crystal & space group & functional & remark & result \\
\hline
C$_{18}$H$_{16}$FNO$_{2}$ & P2$_{1}$ & r²SCAN+rVV10 & - & ⟨V$_{Bader}$⟩(C) 10.7 Å^3; ⟨V$_{Bader}$⟩(H) 5.6 Å^3; ⟨V$_{Bader}$⟩(O) 17.6 Å^3; ⟨V$_{Bader}$⟩(N) 13.2 Å^3; ⟨V$_{Bader}$⟩(F) 16.0 Å^3 \\
Rb$_{3}$TbHo$_{2}$Se$_{6}$ & C2/m & r²SCAN+rVV10 & 4f levels left out & formation energy relative to the convex hull 0.0 meV atom⁻¹; ρ$_{calc}$ 5.64 g/cm³ \\
Sr$_{2}$AgGe & Fm$\bar{3}$m & r²SCAN & - & electronic DOS at the Fermi energy 0.60 per eV per atom \\
Ce$_{3}$SbSe$_{2}$ & P$\bar{3}$m1 & HSE & - & theoretical bandgap energy 0.00 eV \\
C$_{14}$H$_{26}$CoO$_{6}$ & P$\bar{1}$ & r²SCAN+rVV10 & - & electric field gradient (EFG) V$_{zz}$ at cobalt nuclei 10.9 ×10²¹ V/m²; electric field gradient asymmetry η at the cobalt nucleus 0.99; magnitude of the Co quadrupole coupling constant 110 MHz; max. NQR freq. (Co) 21.2 MHz \\
C$_{20}$H$_{20}$F$_{6}$PS$_{12}$ & P1 & r²SCAN+rVV10 & - & reflectivity at 450 nm 15 %; reflectivity at 550 nm 13 %; reflectivity at 633 nm 10 %; reflectivity at 650 nm 10 % \\
AgPt$_{2}$O$_{6}$ & P$\bar{3}$1m & r²SCAN & - & NN Pt–O separation 1.97 Å; NN Ag–O separation 2.25 Å \\
Rb$_{3}$Pm$_{3}$ZrS$_{8}$ & R$\bar{3}$m & r²SCAN+rVV10 & - & electron DOS effective mass 0.72 mₑ; electron effective density of states (Nc) at 300 K 1.5e+19 cm^-3; ΔE to next CB 0.27 eV; effective hole mass 0.93 mₑ; valence-band density-of-states effective mass 2.1 mₑ; effective density of states at the valence band edge at 300 K 7.5e+19 cm^-3 \\
Ag$_{3}$CuF$_{6}$ & R$\bar{3}$ & r²SCAN & elastically unstable & ρ$_{calc}$ 5.75 g/cm³ \\
Hf$_{2}$Rh$_{3}$In$_{2}$ & R$\bar{3}$m & r²SCAN & - & colour parameter L* 75; CIE a* -3; CIELAB b* 7; CIE 1976 a,b chroma 7 \\
ScZr2AgN & P4/mmm, no. 123 & r²SCAN & - & absorption cross section per unit volume of a small sphere in water from 400 to 700 nm 16 μm²/μm³; absorption cross section per unit volume of a small sphere in water from 700 to 1350 nm 5.7 μm²/μm³ \\
Ca2NiGa7 & P-4m2 & r²SCAN & - & V/N 18.7 Å3/atom \\
Ca$_{5}$Ag$_{2}$Si$_{2}$ & Cmce & r²SCAN & - & real relative permittivity (n² − k²) at 633 nm 1.6; imaginary relative permittivity (2nk) at 633 nm 12 \\
Co$_{24}$Pt$_{5}$ & I$\bar{4}$3m & r²SCAN & - & orbital-resolved DOS at E$_{F}$ for Co 3d (eV⁻¹ per Co atom) 0.85; orbital-resolved DOS at E$_{F}$ for Pt 5d (eV⁻¹ per Pt atom) 0.46 \\
Ca$_{2}$AgSi$_{2}$ & C2/m & r²SCAN & - & bare plasma frequency ω$_{pl}$ 3.15 eV; rms band velocity at the Fermi level 5.20 ×10⁵ m/s; product of resistivity and mean free path 26.6 ×10⁻¹⁶ Ω m²; minimum plasma frequency 2.20 eV; maximum plasma energy ħω_p 3.83 eV; best-axis ρλ 19.2 ×10⁻¹⁶ Ω m² \\
CsCdAuSe$_{2}$ & Cmme & r²SCAN & - & band gap E$_{g}$ neglecting spin-orbit coupling (r2SCAN) 2.30 eV \\
Ti$_{6}$Zn$_{5}$Sn & Cmmm & r²SCAN & - & ρλ along the worst axis 89.8 ×10⁻¹⁶ Ω m² \\
Pd4Cu3As & I4/mmm & r²SCAN & - & absorption cross section per unit volume of a small sphere in water from 400 to 700 nm 20 μm²/μm³; absorption cross section per unit volume of a small sphere in water from 700 to 1350 nm 4.7 μm²/μm³ \\
SrMnInBr5 & C2/c & r²SCAN+U+rVV10 & - & electron DOS effective mass 3.5 mₑ; electron effective density of states (Nc) at 300 K 1.6e+20 cm^-3; energy offset of the next same-spin conduction band 0.12 eV; effective hole mass 4.8 mₑ; valence-band density-of-states effective mass 4.6 mₑ; effective density of states at the valence band edge at 300 K 2.5e+20 cm^-3 \\
Sr$_{2}$AgAu$_{6}$Si & C2/m & r²SCAN & - & average interband contribution to Im(ε) in the 800–2500 nm range 40 \\
GdZnInSe3 & Cmcm & r²SCAN+rVV10 & - & ⟨V$_{Bader}$⟩(Gd) 17.1 Å^3; ⟨V$_{Bader}$⟩(Zn) 13.9 Å^3; ⟨V$_{Bader}$⟩(In) 28.6 Å^3; ⟨V$_{Bader}$⟩(Se) 33.2 Å^3 \\
C$_{17}$H$_{14}$N$_{4}$OS & P$\bar{1}$ & r²SCAN+rVV10 & - & electron occupation of the 2p subshell per nitrogen atom 3.4; centre of gravity of the occupied N 2p states with respect to the top of the valence band -4.37 eV; electron occupation of the 3p subshell per sulfur atom 3.9; centre of gravity of the occupied S 3p states with respect to the top of the valence band -3.03 eV \\
LaPdCu$_{4}$ & F$\bar{4}$3m & r²SCAN & - & imaginary dielectric function ε$_{2}$ (interband only) at 0.5 eV 77; imaginary dielectric function ε$_{2}$ (interband only) at 0.75 eV 38; imaginary dielectric function ε$_{2}$ (interband only) at 1 eV 39; imaginary dielectric function ε$_{2}$ (interband only) at 1.25 eV 29; imaginary dielectric function ε$_{2}$ (interband only) at 1.5 eV 21; imaginary dielectric function ε$_{2}$ (interband only) at 2 eV 19 \\
U2CuSb4 & P-4m2 & r²SCAN & - & net magnetization 0.00 μB/atom \\
Ba$_{2}$FeReO$_{6}$ & I4/mmm & r²SCAN+U & - & imaginary dielectric function ε$_{2}$ (interband only) at 0.5 eV 0.75; imaginary dielectric function ε$_{2}$ (interband only) at 0.75 eV 0.33; imaginary dielectric function ε$_{2}$ (interband only) at 1 eV 1.3; imaginary dielectric function ε$_{2}$ (interband only) at 1.25 eV 7.2; imaginary dielectric function ε$_{2}$ (interband only) at 1.5 eV 1.7; imaginary dielectric function ε$_{2}$ (interband only) at 2 eV 0.20 \\
K5NaF6 & C2/m & r²SCAN & - & formation energy relative to the convex hull 24 meV atom⁻¹; cohesive energy (E$_{coh}$) 3.79 eV per atom; ρ$_{calc}$ 2.60 g/cm³ \\
Mg14CoAlO16 & P4/mmm & r²SCAN+U & - & electron effective mass m* 0.37 mₑ \\
Ca$_{2}$Au$_{5}$Ge$_{2}$ & P4/mmm & r²SCAN & - & reflectivity at 450 nm 63 %; reflectivity at 550 nm 58 %; reflectivity at 633 nm 58 %; reflectivity at 650 nm 60 % \\
Sc$_{11}$Al$_{2}$Ge$_{8}$ & I4/mmm & r²SCAN & - & electronic DOS at the Fermi energy 0.59 per eV per atom \\
RbGeVBr$_{6}$ & P312 & HSE & - & theoretical lowest direct bandgap 1.67 eV \\
C26H36N2O4 & P-1 & r²SCAN+rVV10 & - & electric field gradient (EFG) V$_{zz}$ at nitrogen nuclei -7.24 ×10²¹ V/m²; electric field gradient asymmetry η at the nitrogen nucleus 0.03; magnitude of the N quadrupole coupling constant 3.58 MHz; max. NQR freq. (N) 2.71 MHz \\
LiNpAsO & P4/nmm & HSE & - & theoretical single-spin-channel band gap 1.25 eV \\